HfBiSb in P4/nmm, 1 + 1 superlattice by HSE (remark: doubtful) -> elastic constant C12 92.00 GPa